First-principles data

| formula | symmetry | system | method | remark | result |
|---|---|---|---|---|---|
| bare (001) face of tetragonal W₂N adopting the β-Mo₂N structure | - | ordered monolayer of the thiol C10H5F17S (R-SH → RS* + ½ H2, R = 1H,1H,2H,2H-perfluorodecyl), coverage 2.18 molecules nm⁻², 2 per surface cell | rev-vdW-DF2 | not checked against measurements | substrate work function before coating 4.24 eV |
| Si3H8 adsorbed on Si-terminated TaSi2(10-12) precovered with 7.9 Cl per nm² | - | 1.53 nm² cell | rev-vdW-DF2 | the surface itself rearranges; the layer rearranges into a lower form than its reference; an adsorbed state may be short-lived; it may split as it lands; may include a further rebuilding of the surface | q_Bader(ads) 0.02 e; work-function difference between the surface with and without the adsorbate -0.03 eV; highest adsorbate normal-mode frequency (harmonic approximation) 2163 1/cm |
| Al4Sb3As | P-43m | Ta on Al's site, an ordered alloy | r2SCAN+rVV10 with HSE06 band edges | spin-orbit coupling matters here, and is left out; less sure for a partly filled d or f shell | (0/+) charge transition level above the VBM 0.56 eV; (0/+) charge transition level below the CBM 0.86 eV |
| amorphous In-Zn mixed oxide with a molar In-to-Zn ratio of 5:1 | - | In atom (neighbours O at 2.12, 2.17, 2.18, 2.22 and 2.38 Å; H at 1.95 Å; nearest metal In at 3.06 Å; 1.92 Å from the defect) at an O vacancy holding one H (charge +1; as H on metal; the missing O was bonded to 3 In; nearest metals In at 1.9 Å, In at 2.0 Å, In at 2.1 Å, In at 3.6 Å and In at 3.7 Å) | LAK on r2SCAN geometries | such values missed their lab check, which had only other elements; a learned potential made the glass | ¹¹⁵In C_Q 172 MHz; electric field gradient asymmetry parameter 0.19 |
| bare GaP(110) | - | etch step *Ga + *PH2 + HBr(g) → *Ga-Br + PH3(g) (HBr turning PH2 into PH3; once the site has reacted with 2 HBr), 1.25 nm² cell | RPBE//r2SCAN+rVV10 | not checked against measurements | reactant adsorption energy before reaction (negative means binding) 0.11 eV; ΔE (separated reactants → separated products) 0.15 eV; energy of reaction at the most favorable site found, from isolated reactants to desorbed products -0.94 eV; reaction energy with products still adsorbed, relative to the separated reactants 0.13 eV |
| hydroxylated α-Al2O3(0001), with 15.3 bridging OH per nm² | - | C atom (in C10H14IrO4; bonded to H and 2 C; C-C 1.40 Å) of the adsorbed product of the step O-H* + Ir(acac)3 → O-Ir(acac)2* + Hacac, coverage 0.73 per nm² | PBEsol ΔSCF on r2SCAN+rVV10 geometries | not checked against measurements; the product may have lower forms | core-level C 1s binding-energy shift (relative to C bonded to H and 2 C in gaseous Ir(acac)3) -0.89 eV |
| In₂O₃ (Ia-3) doped with lead to 9.5×10²⁰ cm⁻³ (3.12% of the indium sites) | - | neutral dopants periodically arranged on sites of symmetry 2 with 6-fold oxygen coordination, undoped lattice constants from r2SCAN, SOC omitted | HSE06 on r2SCAN geometries | not checked against measurements; another form is close in energy, and other methods may prefer it; a negative gap means that bands overlap; its carriers are neither clearly free nor bound | computed energy gap between the highest occupied and lowest unoccupied bands of the doped cell on the k-point mesh -0.388 eV |
| orthorhombic (oIII, Pca2_1) HfO₂ with 3.12% of its oxygen sites left vacant without charge compensation | - | coherent with the polar phase's (001) plane at +2% biaxial strain, in its own energetically preferred orientation, Hf₃₂O₆₂ simulation cell | DFT (LDA) | not checked against measurements | min(a_pc, b_pc, c_pc) 4.901 Å; middle pseudocubic lattice parameter 5.073 Å; longest pseudocubic lattice constant 5.286 Å |